DFT results

According to RPBE, vacant O site near the boundary between non-crystalline SiO₂ and non-crystalline InGaZnO₄ (model 2) (5.4 Å into the amorphous SiO2 from interface 1, total charge 0, reaction: Si-Si + HF → Si-F + H-Si) (remark: one path at one site in one model; not checked against measurements) has an IS energy referenced to the separated reactants, neutral site and gas-phase HF of -0.06 eV, an ETS − E(site⁰) − E(HF, gas) of 1.81 eV and an EFS relative to neutral site + HF(g) of -0.46 eV.

According to HSE06, a regular Ge-O bond near the interface of GeO2 on Ge(001) (1.4 Å into the amorphous GeO2 from interface 1, total charge 0, reaction: Ge-O + HF → Ge-F + H-O) (remark: one path at one site in one model; may include a change elsewhere in the stack; the reactants have a lower arrangement; not checked against measurements) has an IS energy referenced to the separated reactants, neutral site and gas-phase HF of -0.08 eV.

At the HISS level, a regular Si-O bond near the interface of HfO2/SiO2 on Si0.75Ge0.25(001) strained to Si (0.5 Å into the amorphous SiO2 from interface 1, the upper (001) face of Si0.75Ge0.25 against SiO2, total charge 0, reaction: Si-O + HF → Si-F + H-O) (remark: one path at one site in one model; may include a change elsewhere in the stack; not checked against measurements) shows an IS energy referenced to the separated reactants, neutral site and gas-phase HF of -0.08 eV, an ETS − E(site⁰) − E(HF, gas) of 0.95 eV and an EFS relative to neutral site + HF(g) of -0.22 eV.

According to r2SCAN+rVV10, a regular Si-N bond near the interface of nitrided SiO2 on Si(001) (1.5 Å into the amorphous SiO2 from interface 1, total charge 0, reaction: Si-N + HF → Si-F + H-N) (remark: one path at one site in one model; may include a change elsewhere in the stack; not checked against measurements) has an IS energy referenced to the separated reactants, neutral site and gas-phase HF of 0.07 eV, an ETS − E(site⁰) − E(HF, gas) of 0.70 eV and an EFS relative to neutral site + HF(g) of -0.60 eV.